First-principles data

2H-AlN, Zr at the Al position adjacent to an Al vacancy (ZrAl–VAl), charge 0, spin 1, about Cs symmetry, nucleus: Al with 4 N at 1.87 to 1.89 Å, 1.89 Å from the atom with the most spin, mean of 2 alike | PBEsol on HSE06 geometries | e²qQ/h of ²⁷Al 3.53 MHz | atomic spin population (Voronoi partitioning) 0.004 electrons
corundum (Al<sub>2</sub>O<sub>3</sub>), Ca at the Al position (CaAl), charge +1, spin 1, about C1 symmetry, nucleus: Al with 6 O at 1.85 to 1.97 Å, 1.87 Å from the atom with the most spin | DD-PBE0 on HSE06 geometries | e²qQ/h of ²⁷Al 1.14 MHz | atomic spin population (Voronoi partitioning) -0.004 electrons
monoclinic HfO<sub>2</sub> [P2<sub>1</sub>/c, #14], Al at the Hf position adjacent to Sc at the Hf position (AlHf–ScHf), charge -1, spin 1/2, about C1 symmetry, nucleus: Al with 6 O at 1.84 to 2.18 Å, part of the defect, 1.87 Å from the atom with the most spin | DD-PBE0 on HSE06 geometries (remark: this charge is never the stable one) | e²qQ/h of ²⁷Al -4.34 MHz | atomic spin population (Voronoi partitioning) -0.005 electrons